First-principles data

derived from HSE06, and from the study of doping limits (r2SCAN+rVV10, against HSE06's band edges) gives β-CdIn2Se4 (#82) a Fermi energy range ΔEF between the two doping limits of 1.31 eV.
derived from HSE06, and from the study of doping limits (r2SCAN, against HSE06's band edges) predicts that tetragonal SrTiO3 (#140) has a Fermi energy range ΔEF between the two doping limits of 3.52 eV.
derived from HSE06, and from the study of doping limits (r2SCAN, against HSE06's band edges) gives cubic ordered In0.75Al1.25O3 (#230) a Fermi energy range ΔEF between the two doping limits of 3.55 eV.
derived from HSE06, and from the study of doping limits (r2SCAN+rVV10, against HSE06's band edges) predicts that tetragonal Cu2GaBSe4 (#82) has a Fermi energy range ΔEF between the two doping limits of 1.15 eV.
derived from HSE06, and from the study of doping limits (r2SCAN, against HSE06's band edges) predicts that orthorhombic KGe2N3 (#36) has a Fermi energy range ΔEF between the two doping limits of 2.38 eV.
derived from HSE06, and from the study of doping limits (r2SCAN, against HSE06's band edges) predicts that orthorhombic CuAlTeSe (#24) has a Fermi energy range ΔEF between the two doping limits of 1.12 eV.
derived from HSE06, and from the study of doping limits (r2SCAN, against HSE06's band edges) gives tetragonal Al2GeSe (#122) a Fermi energy range ΔEF between the two doping limits of 1.14 eV.
derived from HSE06, and from the study of doping limits (r2SCAN, against HSE06's band edges) gives Cu2In2Te3S (C2) a Fermi energy range ΔEF between the two doping limits of 1.11 eV.
derived from HSE06, and from the study of doping limits (r2SCAN, against HSE06's band edges) predicts that orthorhombic SrLu2S4 (#62) has a Fermi energy range ΔEF between the two doping limits of 2.93 eV.
derived from HSE06, and from the study of doping limits (r2SCAN+rVV10, against HSE06's band edges) predicts that monoclinic Zn3TeSe2 (#9) has a Fermi energy range ΔEF between the two doping limits of 2.59 eV.
derived from HSE06, and from the study of doping limits (r2SCAN+rVV10, against HSE06's band edges) predicts that Cd3ZnTe4 (I-42m) has a Fermi energy range ΔEF between the two doping limits of 2.11 eV.
derived from HSE06, and from the study of doping limits (r2SCAN+rVV10, against HSE06's band edges) predicts that monoclinic SrSb2S4 (#14) has a Fermi energy range ΔEF between the two doping limits of 1.13 eV.
derived from HSE06, and from the study of doping limits (r2SCAN, against HSE06's band edges) gives tetragonal SrZnAsF (#129) a Fermi energy range ΔEF between the two doping limits of 2.01 eV.
derived from HSE06, and from the study of doping limits (r2SCAN, against HSE06's band edges) gives vacancy-ordered double perovskite Rb2SnBr6 (#225) a Fermi energy range ΔEF between the two doping limits of 2.51 eV.
derived from HSE06, and from the study of doping limits (r2SCAN+rVV10, against HSE06's band edges) predicts that tetragonal ordered CuIn0.5Al0.5S2 (#82) has a Fermi energy range ΔEF between the two doping limits of 1.71 eV.
derived from HSE06, and from the study of doping limits (r2SCAN, against HSE06's band edges) predicts that AgI (F-43m) has a Fermi energy range ΔEF between the two doping limits of 1.53 eV.
derived from HSE06, and from the study of doping limits (r2SCAN, against HSE06's band edges) predicts that GeSi7 (P-43m) has a Fermi energy range ΔEF between the two doping limits of 3.79 eV.
derived from HSE06, and from the study of doping limits (r2SCAN+rVV10, against HSE06's band edges) gives In2SbP (I-42d) a Fermi energy range ΔEF between the two doping limits of 2.16 eV.
derived from HSE06, and from the study of doping limits (r2SCAN+rVV10, against HSE06's band edges) predicts that Hg2ZnTe3 (Cc) has a Fermi energy range ΔEF between the two doping limits of 1.33 eV.
derived from HSE06, and from the study of doping limits (r2SCAN, against HSE06's band edges) gives monoclinic Ca3Ga2N4 (#15) a Fermi energy range ΔEF between the two doping limits of 2.06 eV.
derived from HSE06, and from the study of doping limits (r2SCAN+rVV10, against HSE06's band edges) gives Rb3K3Zn4Sn3Se13 (R3m) a Fermi energy range ΔEF between the two doping limits of 1.50 eV.
derived from HSE06, and from the study of doping limits (r2SCAN, against HSE06's band edges) gives orthorhombic KGe3P3 (#26) a Fermi energy range ΔEF between the two doping limits of 0.55 eV.
derived from HSE06, and from the study of doping limits (r2SCAN+rVV10, against HSE06's band edges) gives CaCd2Se2S (Cmc21) a Fermi energy range ΔEF between the two doping limits of 2.24 eV.
derived from HSE06, and from the study of doping limits (r2SCAN, against HSE06's band edges) predicts that MgAl2SiN4 (Pmn21) has a Fermi energy range ΔEF between the two doping limits of 2.73 eV.